When TiSiC2 [R3m] (on the lattice of ZrSiC2) is calculated with DFT-PBE (remark: doubtful), the hole eff. mass (directional harmonic avg.) is 0.657 mₑ.

When tetragonal GaBN2 [P-4m2] is calculated with DFT (LDA), the hole eff. mass (directional harmonic avg.) is 0.544 mₑ.